Simulation summary

Task: estimate the HSE06 result for Ca2SbI (space group No. 166) (using the Pb2SbI cell parameters).
Answer: calculated Eg 1.89 eV

Task: estimate the r2SCAN result for Zr4Ru (space group No. 87).
Answer: density of states within about 0.2 eV of the Fermi energy 1.054 states/eV per atom

Q: What does LDA give for SrRu2Si2 (space group I4/mmm)?
A: The formation enthalpy is -0.70 eV atom⁻¹.

Task: estimate the PET-OMAD-S+D3(BJ) (machine-learned potential) result for Al4P2AsSb (space group No. 25) (remark: without LO-TO splitting).
Answer: highest-frequency Γ mode without LO–TO splitting 415 1/cm

Task: estimate the PBEsol result for PbMgSSe (space group No. 12).
Answer: lowest optical-branch frequency at the BZ center (negative for an imaginary mode) 29.31 1/cm, one-third of the trace of the high-frequency dielectric tensor 7.418 and long-wavelength index of refraction (isotropic average) 2.724

Task: estimate the r2SCAN result for cotunnite (PbCl2) (space group Pnma) (at 2 GPa).
Answer: elastic-constant Debye temperature TD 173.7 K
In the lab, PbCl2 (orthorhombic, Pnma) at ambient pressure shows a Debye temperature of 148.7 K (298 K, from elastic constants, from Hill average velocities, Brillouin scattering elastic constants).

Task: estimate the r2SCAN+D3(BJ)-ATM result for Li2Zn2AsP (space group Cm).
Answer: atomic volume 15.5 A^3/atom

Task: estimate the PBEsol result for SrMg2Rh (space group No. 160).
Answer: elastic-constant Debye temperature TD 234.4 K